Simulation summary

We ran r²SCAN with HSE06 band edges on rhodium at the aluminum position in CuAu-I GaAlAs2 (alloy with ordered site occupancies, growth conditions best suited to forming the defect, μ_Rh − μ_Rh(elemental) = -1.3 eV, μ_Al − μ_Al(elemental) = -1.03 eV) (remark: not checked against measurements) and found that its defect formation energy ΔHD,q (q = +2, EF = EV) is 1.82 eV, its defect formation energy ΔHD,q (q = +1, EF = EV) is 2.07 eV, its defect formation energy ΔHD,q (q = 0, EF = EV) is 2.64 eV, its defect formation energy ΔHD,q (q = -1, EF = EV) is 3.61 eV, its defect formation energy ΔHD,q (q = -2, EF = EV) is 5.40 eV and its formation energy for EF in the middle of the band gap is 2.64 eV.
We ran r²SCAN+rVV10 with HSE06 band edges on boron at the cadmium position in zinc-blende cadmium telluride [#216] (optimal growth conditions for doping, B at 0 eV and Cd at -1.03 eV on a chemical-potential scale where the pure elements are 0) (remark: not checked against measurements) and found that its defect formation energy ΔHD,q (q = +1, EF = EV) is 1.11 eV and its formation energy for EF in the middle of the band gap is 1.89 eV.
We ran r²SCAN with HSE06 band edges on an arsenic interstitial in cubic zinc sulphide (best-case growth conditions for incorporation, μ_As = 0 eV with the elemental standard state as zero) (remark: a lower state may be missing; not checked against measurements) and found that its defect formation energy ΔHD,q (q = +2, EF = EV) is 1.96 eV, its defect formation energy ΔHD,q (q = +1, EF = EV) is 2.62 eV, its defect formation energy ΔHD,q (q = -1, EF = EV) is 6.46 eV and its defect formation energy ΔHD,q (q = -2, EF = EV) is 10.45 eV.
When interstitial Ar in MgZnO2 [Pmc21] (an ordered alloy, in the growth that favours it most, with chemical potentials relative to the elements of 0 eV for Ar) is calculated with r²SCAN with HSE06 band edges (remark: a lower state may be missing; the guest may have taken a host atom's site; an unsure finite-size correction; not checked against measurements), the defect formation energy ΔHD,q (q = +2, EF = EV) is 2.63 eV.
When hafnium at the aluminum position in Al8SbAs7 [#216] (ordered alloy, 16e site, 4 As neighbours at a mean 2.48 Å, most favourable growth conditions, Δμ_Hf = -1.23 eV and Δμ_Al = -0.18 eV relative to the elements) is calculated with r²SCAN with HSE06 band edges (remark: not checked against measurements), the defect formation energy ΔHD,q (q = +1, EF = EV) is 0.88 eV, the defect formation energy ΔHD,q (q = -1, EF = EV) is 4.36 eV and the formation energy for EF in the middle of the band gap is 1.70 eV.
We ran r²SCAN with HSE06 band edges on silicon at the magnesium position in normal spinel magnesium aluminate (optimal growth conditions for doping, Si at 0 eV and Mg at -1.69 eV on a chemical-potential scale where the pure elements are 0) (remark: not checked against measurements) and found that its defect formation energy ΔHD,q (q = +2, EF = EV) is -7.95 eV, its defect formation energy ΔHD,q (q = 0, EF = EV) is 4.48 eV and its formation energy for EF in the middle of the band gap is -0.77 eV.
We ran r²SCAN with HSE06 band edges on interstitial Mg in Aurivillius-phase SrBi2Ta2O9 [Cmc21] (in the growth that favours it most, with chemical potentials relative to the elements of -3.72 eV for Mg) (remark: a lower state may be missing; not checked against measurements) and found that its defect formation energy ΔHD,q (q = +2, EF = EV) is -3.06 eV, its defect formation energy ΔHD,q (q = 0, EF = EV) is 4.34 eV and its formation energy for EF in the middle of the band gap is 0.71 eV.
We ran r²SCAN with HSE06 band edges on silicon at the oxygen position in zirconium dioxide (ZrO2) [#137] (optimal growth conditions for doping, Si at -0.1 eV and O at -4.64 eV on a chemical-potential scale where the pure elements are 0) (remark: not checked against measurements) and found that its defect formation energy ΔHD,q (q = +2, EF = EV) is -2.37 eV.
When beryllium at the hafnium position in 1T-hafnium disulfide (optimal growth conditions for doping, Be at -2.32 eV and Hf at -5.1 eV on a chemical-potential scale where the pure elements are 0) is calculated with r²SCAN+rVV10 with HSE06 band edges (remark: not checked against measurements), the defect formation energy ΔHD,q (q = 0, EF = EV) is 2.66 eV, the defect formation energy ΔHD,q (q = -2, EF = EV) is 3.98 eV and the formation energy for EF in the middle of the band gap is 2.13 eV.
When beryllium at the lithium position in ferroelectric lithium tantalate [#161] (optimal growth conditions for doping, Be at -1.75 eV and Li at -1.76 eV on a chemical-potential scale where the pure elements are 0) is calculated with r²SCAN with HSE06 band edges (remark: not checked against measurements), the defect formation energy ΔHD,q (q = +1, EF = EV) is -3.17 eV and the formation energy for EF in the middle of the band gap is -0.45 eV.
We ran HSE06 on Bi on S's site in stibnite Sb2S3 [Pnma] (on the 4c site with 3 Sb neighbours at a mean 2.75 Å, with the pure elements as reservoirs) (remark: not checked against measurements) and found that its defect formation energy ΔHD,q (q = +5, EF = EV) is -1.68 eV, its defect formation energy ΔHD,q (q = +3, EF = EV) is -0.85 eV and its defect formation energy ΔHD,q (q = -1, EF = EV) is 2.73 eV.
We ran r²SCAN+rVV10 with HSE06 band edges + a hydrogenic model with r²SCAN's band mass on phosphorus at the tellurium position in BiSbTe3 [#10] (ordered alloy, 2n, first shell of 1 Sb plus 2 Bi averaging 3.04 Å, optimal growth conditions for this defect, elemental-referenced chemical potentials 0 eV for P and -0.22 eV for Te) (remark: an unsure finite-size correction; not checked against measurements) and found that its defect formation energy ΔHD,q (q = 0, EF = EV) is 0.98 eV.